Q: What does PBE give for trigonal PbGe (space group P3m1) (at the lattice parameters of SnGe)?
A: The density of states N(E) averaged over approximately E$_{F}$ ± 0.2 eV is 0.307 states/eV per atom.

Task: estimate the LDA result for orthorhombic Ta$_{2}$NiVSi$_{2}$ (space group Amm2) (at 6 gigapascals).
Answer: density of states N(E) averaged over approximately E$_{F}$ ± 0.2 eV 0.640 states/eV per atom

Q: What does LDA give for orthorhombic CoSc$_{3}$C$_{4}$ (space group Immm) (-3% [100] uniaxial strain, lateral dimensions fixed)?
A: The density of states N(E) averaged over approximately E$_{F}$ ± 0.2 eV is 0.384 states/eV per atom, the strain energy E$_{s}$ is 10.27 meV per atom and the axial stress under uniaxial loading (tensile positive) is -10.61 GPa.

Q: What does PBEsol give for trigonal ZnCu$_{5}$ (space group P-3m1) (under biaxial strain of -1.2% in the (11-20) plane)?
A: The density of states N(E) averaged over approximately E$_{F}$ ± 0.2 eV is 0.294 states/eV per atom, the strain energy E$_{s}$ is 2.562 meV per atom and the average in-plane stress (tensile positive) is -2.738 GPa.

Task: estimate the r2SCAN result for CoNi2Pd (space group P3m1) (on the lattice of CoNi2Cu).
Answer: density of states N(E) averaged over approximately E$_{F}$ ± 0.2 eV 1.077 states/eV per atom, Fermi velocity averaged over the Fermi surface 3.289 10⁵ m/s, spin polarisation near the Fermi level -72.95 % and highest spin magnetic moment among all atomic sites 1.956 μ_B

Q: What does LDA give for hexagonal close-packed Re (-1.6% uniaxial strain parallel to [1-100])?
A: The density of states N(E) averaged over approximately E$_{F}$ ± 0.2 eV is 0.800 states/eV per atom.

Task: estimate the PBE result for PtPd2NiSi4 (space group Pm) (+2% uniaxial strain along [100], other dimensions held).
Answer: density of states N(E) averaged over approximately E$_{F}$ ± 0.2 eV 0.283 states/eV per atom

Q: What does PBEsol give for trigonal Al$_{2}$Cr$_{3}$TiC$_{2}$ (space group P3m1)?
A: The density of states N(E) averaged over approximately E$_{F}$ ± 0.2 eV is 0.602 states/eV per atom.

Task: estimate the PBEsol result for tetragonal RuTiSr$_{2}$O$_{6}$ (space group I4/m) (at the lattice parameters of Sr$_{2}$ZrRuO$_{6}$).
Answer: density of states N(E) averaged over approximately E$_{F}$ ± 0.2 eV 0.653 states/eV per atom, highest spin magnetic moment among all atomic sites 0.000 μ_B and spin polarisation near the Fermi level -82.85 %

Task: estimate the PBE result for orthorhombic CdPdSi (space group Fmmm) (at 3 gigapascals).
Answer: density of states N(E) averaged over approximately E$_{F}$ ± 0.2 eV 0.325 states/eV per atom

Task: estimate the SCAN result for B2 RuHf (space group Pm-3m).
Answer: density of states N(E) averaged over approximately E$_{F}$ ± 0.2 eV 0.179 states/eV per atom, Fermi velocity averaged over the Fermi surface 8.202 10⁵ m/s, Hill-averaged shear modulus G$_{H}$ 112.8 GPa, E$_{VRH}$ 288.5 GPa, C$_{11}$ 417.9 GPa and C$_{12}$ 116.8 GPa

Task: estimate the AM05 result for trigonal Fe$_{3}$LaO$_{6}$ (space group P3m1) (remark: not the ground state).
Answer: density of states N(E) averaged over approximately E$_{F}$ ± 0.2 eV 0.411 states/eV per atom, spin polarisation near the Fermi level 9.41 % and highest spin magnetic moment among all atomic sites 3.598 μ_B